1. single Nb adatom at a close-packed step of fcc Co(100): RPBE (remark: the same calculation in r2SCAN+rVV10 missed its lab check on metal adatoms; one such structure, met by chance) adsorption energy from the free atom, once it has entered or rearranged the surface -5.899 eV
2. isolated Ni atom adsorbed at the B-type ledge of Zr(0001) (triangular microfacet geometry): DFT (PBEsol) (remark: the same calculation in r2SCAN+rVV10 missed its lab check on metal adatoms; one such structure, met by chance) adsorption energy from the free atom, once it has entered or rearranged the surface -6.076 eV
3. a single N adatom on bare RuO2(110): rev-vdW-DF2 (remark: not checked against measurements; one such structure, met by chance) adsorption energy from the free atom, once it has entered or rearranged the surface -4.652 eV
4. Re/β-Mo2N(001) (single adatom, clean surface): rev-vdW-DF2 (remark: the same calculation in r2SCAN+rVV10 missed its lab check on metal adatoms; functionals disagree on its spin; one such structure, met by chance) adsorption energy from the free atom, once it has entered or rearranged the surface -6.186 eV
5. single tungsten adatom on Cu(100) whose surface layer is a quarter Cr: DFT (PBEsol) (remark: the same calculation in r2SCAN+rVV10 missed its lab check on metal adatoms; the program warned about an electronic state; functionals disagree on its spin; the added element's arrangement is assumed; one such structure, met by chance) adsorption energy from the free atom, once it has entered or rearranged the surface -5.876 eV